Computed values

vdW-DF3-opt1 run on hexagonal Mg5Cu (space group P-62m) finished: theoretical band gap Eg = 0.00 eV
DFT (PBEsol) run on rhombohedral SmTlSe2 (space group R-3m) finished: net magnetic moment μ = 1.27 μ_B/atom
MS1 run on hexagonal LaPdGe (space group P63/mmc) (remark: doubtful: it includes the strain energy of another functional's geometry) finished: E_form = -1.00 eV per atom
DFT (r2SCAN) run on AgAlSeTe (space group I212121) finished: average electron effective mass = 0.16 m_0
DFT (r2SCAN) run on hexagonal RuAl4 (space group P-6m2) finished: theoretical band gap Eg = 0.00 eV
DFT (PBEsol) run on Mo3WO12 (space group Cm), +1.2% biaxial strain in the (001) plane (remark: without LO-TO splitting) finished: maximum zone-center phonon frequency (no LO-TO splitting) = 1000 cm-1
PET-MAD-S 1.6 (machine-learned potential) run on monoclinic ordered Sr3As0.5P1.5 (space group Cm) (remark: doubtful: it relaxed to a cell whose proportions differ from the given one's by over 8%) finished: cell volume per atom = 31.8 Å³ per atom
vdW-DF run on InBiCl6 (space group P312) finished: wavenumber of the lowest-lying optical phonon at the Brillouin zone centre (negative if imaginary) = 31.00 cm-1
DFT (PBEsol) run on Cu2ZnCl4 (space group P-42m), on the lattice of Cu2ZnBr4 finished: theoretical minimum vertical band gap = 1.103 eV
DFT-LDA run on cubic zirconium monogermanide (space group F-43m) finished: cell volume per atom = 26.8 Å³ per atom
DFT (r2SCAN) run on trigonal AgLiZnTe2 (space group P3m1) finished: average electron effective mass = 0.10 m_0
hybrid DFT (HSE06) run on trigonal InAl5As3Sb3 (space group P3m1) finished: E_form = -0.38 eV per atom
DSH run on tetragonal Ca3AsFBr2 (space group P4/mmm) finished: theoretical minimum vertical band gap = 3.568 eV
DFT (r2SCAN) run on Ga4AsPSb2 (space group I-4) (remark: without LO-TO splitting) finished: maximum zone-center phonon frequency (no LO-TO splitting) = 341 cm-1
DFT-LDA run on NaInTiF6 (space group P312) finished: theoretical minimum vertical band gap = 1.909 eV
rev-vdW-DF2 run on tetragonal CaMgPt2Al (space group I-4m2) finished: density of states within about 0.2 eV of the Fermi energy = 0.391 states/eV per atom